formula, system, theory, remark, result
H/Si(001)-(2×1) (fully covered apart from the reacting sites), "band of the twist of SiH2 bonded to Ge and Si (mixed with the rock of SiH3 bonded to Si; wag of SiH2 bonded to Ge and Si; one mode per cell) at the reacting site after the step Si2H6(g) → Si2H5* + H* (at the two atoms of one dimer (bare Si and bare Ge)), cell covering 2.4 square nanometres", rev-vdW-DF2, not checked against measurements; the product may have lower forms, infrared intensity per cell for polarization perpendicular to the surface 4.9 km/mol
(0001)-oriented β-Si3N4 with 6.0 NH2 and 6.0 NH surface species per nm², "band of the Si-N stretch of NH2 bonded to Si (mixed with the motion of the slab's own bonds; one mode per cell) at the reacting site before the step N-H* + SiH3(NiPr2) → N-SiH3* + HNiPr2, cell covering 1.5 square nanometres", PBEsol, not checked against measurements, infrared intensity per cell for polarization perpendicular to the surface 18 km/mol
(101) surface of α-cristobalite SiO2 with 4.9 Q³ silanols/nm², "band of the O-H stretch of weakly hydrogen-bonded OH bonded to Si (one mode per cell) at the reacting site before the step O-H* + SiH2I2 → O-SiH2I* + HI, cell covering 1.6 square nanometres", PBEsol, not checked against measurements, infrared intensity per cell for polarization perpendicular to the surface 15 km/mol
Ge(100)-(2×1) surface made up of H–Ge–Ge–OH dimers with all OH groups on one side of the row, "band of the O-H stretch of OH bonded to Ge (3 modes per cell) at the reacting site before the step O-H* + Hf(NEtMe)4 → O-Hf(NEtMe)3* + HNEtMe, cell covering 1.3 square nanometres", PBEsol, "not checked against measurements; rough, from few k-points", sum of the two in-plane components of the infrared intensity per cell 120 km/mol
(001) facet of monoclinic HfO2 hydroxylated to 7.6 bridging OH sites per nm², "band of the O-H stretch of hydrogen-bonded OH bonded to two Hf (the higher in wavenumber of 2 such; one mode per cell) at the reacting site after the step O-H* + HfCl4 → O-HfCl3* + HCl, cell covering 1.1 square nanometres", rev-vdW-DF2, not checked against measurements; the product may have lower forms, infrared intensity per cell for polarization perpendicular to the surface 3.6 km/mol
hydroxyl-terminated α-Al2O3(0001) (15.3 μ-OH/nm²), "band of the symmetric C-H stretch of CH3 bonded to Si (3 modes per cell) at the reacting site after the step O-H* + SiMe3Cl → O-SiMe3* + HCl, cell covering 1.4 square nanometres", PBEsol, "not checked against measurements; the product may have lower forms; rough, from few k-points", sum of the two in-plane components of the infrared intensity per cell 24 km/mol
4H-SiC(0001) with 1 ML of OH atop the surface Si atoms, "band of the torsion of OH bonded to Si (mixed with the motion of the slab's own bonds; 7 modes per cell), cell covering 1.0 square nanometres", PBEsol, "not checked against measurements; an idealized termination; less sure, as it couples to atoms that were held", infrared intensity per cell for polarization perpendicular to the surface 0.0 km/mol